At the r²SCAN+rVV10 level, a rutile-type TiO$_{2}$(110) slab with 7.8 HBr per nm² adsorbed on its originally bare surface (lateral cell area of 1.15 nm²) (remark: a rebuilt layer, which a real surface needn't reach; sensitive to the slab's thickness) shows a mean Bader charge after the modification (surface O bonded to 1 H of the added atoms) of -1.21 e.